DFT results

| Crystal | Space group | System | Theory | Share of the mode's kinetic energy (on an O 1.62 Å from the defect's P, the higher in share of 2 such) | Share of the mode's kinetic energy (on an O 1.62 Å from the defect's P, the lower in share of 2 such) | Share of the mode's kinetic energy (on the defect's P) | Angle of the motion from the c axis (for the defect's P) [degrees] |
|---|---|---|---|---|---|---|---|
| ZrSiO4 | I41/amd | N on O's site next to P on Si's site, charge -2, Cs symmetry, local vibrational mode: the 2nd highest of 3, in a phonon gap | r²SCAN | 0.28 | 0.28 | 0.27 | 90 |